formula  system  theory  energy of mixing from Al4TeSeS2 and Ga4TeSeS2 as such sheets [meV/atom]
Al3Ga5Te2Se2S4  ultrathin sheet  MACE-MPA-0 (machine-learned potential)  -10.21